Simulation summary

[r2SCAN+rVV10] MgSrSbBr in R3̄m: average Bader volume of Sr = 20.3 Å³, average Bader volume of Mg = 7.7 Å³, average Bader volume of Sb = 56.7 Å³, average Bader volume of Br = 41.2 Å³
[r2SCAN+rVV10] UCa₂Rb₃Se₆ in C2/m: m_e* along b = 3.8 m0, conduction-band effective mass along a = 8.4 m0, out-of-plane (⊥ ab) electron effective mass m* = 22 m0
[DFT-r2SCAN] AlPd₄Mg₃Y₁₆ in R3m: cell volume per atom = 27.5 A^3/atom
[DFT-r2SCAN] Er3Ru4Ge13 in Pm-3n: single-crystal elastic constant C11 = 215 GPa, single-crystal elastic constant C12 = 75.8 GPa, single-crystal elastic constant C44 = 56.1 GPa
[r2SCAN+U] V₄O₅F₇ in P1: single-crystal elastic constant C24 = 13.3 GPa, single-crystal elastic constant C25 = 0.7 GPa, single-crystal elastic constant C26 = 1.4 GPa, single-crystal elastic constant C34 = -0.5 GPa, single-crystal elastic constant C35 = 0.7 GPa, single-crystal elastic constant C36 = -0.7 GPa
[r2SCAN+rVV10] Np₂TlCs₃Se₆ in C2/m: shortest Np–Se bond length = 2.68 angstrom, shortest Tl–Se bond length = 3.20 angstrom, shortest Cs–Se bond length = 3.46 angstrom
[DFT-r2SCAN] IrFe₃Hf₄ in Pmmm: total magnetic moment per atom = 0.00 μB per atom
[r2SCAN+U] FeBiSr₂O₆ in Fm3̄m: shortest Fe–O bond length = 1.98 angstrom, shortest Bi–O bond length = 2.07 angstrom, shortest Sr–O bond length = 2.87 angstrom
[DFT-r2SCAN] PtSrGe₂ in Cmcm: mean atoms-in-molecules (AIM) charge on Sr = 1.41 e, mean atoms-in-molecules (AIM) charge on Pt = -1.21 e, mean atoms-in-molecules (AIM) charge on Ge = -0.10 e
[r2SCAN+SOC] VKTeO₅ in P2₁/c: VB spin splitting = 0.00 meV, valence-band linear Rashba/Dresselhaus spin-splitting coefficient = 0.00 eV Å, spin-splitting energy ΔE (CB) = 0.00 meV, conduction band spin splitting parameter α_c = 0.00 eV Å
[DFT-r2SCAN] TiV2Co9 in P4/mmm: abs(C_Q) for V = 0.065 MHz, maximum vanadium nuclear quadrupole resonance (NQR) frequency = 0.014 MHz
[DFT-r2SCAN] Y3Au2In in P4/mmm: unscreened intraband plasma energy = 4.29 eV, minimum unscreened ħω_p over polarizations = 4.02 eV, energy of the lowest plasmon mode = 12.09 eV, −Re(ε)/Im(ε) at a wavelength of 633 nm = 0.14, solar absorptance α_s (opaque) = 43 %, luminous transmittance T_lum for a 10 nm thin film = 31 %
[DFT-r2SCAN] Sc2TiNi4Ge4 in Immm: J_s = 0.033 T, spin polarization at the Fermi level = -1 %
[DFT-HSE06] Ag₂NaK₂Cl₇ in I4/mmm: calculated bandgap = 0.00 eV
[r2SCAN+rVV10] Sn₃Se₂S₂ in C2/m: dE_g/dP = -37.7 meV/GPa, calculated hydrostatic deformation potential of the gap (dE_g/dlnV) = 0.78 eV, calculated slope of the minimum direct gap vs. ln(V/V_0) = -0.01 eV, bulk modulus B = 20.8 GPa
[DFT-r2SCAN] Th6Mn23-type Fe₂₃Yb₆ in Fm3̄m: unscreened intraband plasma energy = 2.71 eV, energy of the lowest plasmon mode = 8.76 eV, −Re(ε)/Im(ε) at a wavelength of 633 nm = 0.06, solar absorptance α_s (opaque) = 41 %, luminous transmittance T_lum for a 10 nm thin film = 25 %, avg. Im ε_inter for λ from 800 to 2500 nm = 43